First-principles data

Q: What does r2SCAN on r2SCAN+rVV10 geometries give for a free-standing (001) film of 6 cation layers cut from polar orthorhombic (Pca21) HfO2 (polar axis c, 1×2 cell, with 2 × (OH⁻ added on the positive face and H⁺ added on the negative face), doped with 1 Si for Hf per 52 Å² cell, dopants in the outermost cation layer at the polarization's positive face) (remark: not checked against measurements)?
A: The solution energy (taking up α-cristobalite and giving off monoclinic HfO2) is 0.161 eV per Si.

Task: estimate the one-shot HSE06 on r2SCAN+rVV10 orbitals and geometries result for a substrate-free ZrO2 film with a thickness of 6 cation layers, cut parallel to the (100) plane of the polar Pca21 crystal (polar axis c, 1×2 cell, bare, doped with 1 Si for Zr per 51 Å² cell, dopants in the middle layers) (remark: not checked against measurements; includes the doped film's leaving its phase).
Answer: solution energy (taking up α-cristobalite and giving off monoclinic ZrO2) 0.582 eV per Si

Q: What does r2SCAN+rVV10 give for a substrate-free Hf0.5Zr0.5O2 film with a thickness of 6 cation layers, cut parallel to the (001) plane of the polar Pca21 crystal (polar axis c, Hf and Zr in alternate planes, 1×2 cell, with 2 × (OH⁻ added on the positive face and H⁺ added on the negative face), doped with 1 Si for Hf per 53 Å² cell, dopants in the outermost cation layer at the polarization's positive face) (remark: not checked against measurements)?
A: The solution energy (taking up α-cristobalite and giving off monoclinic HfO2) is 0.017 eV per Si.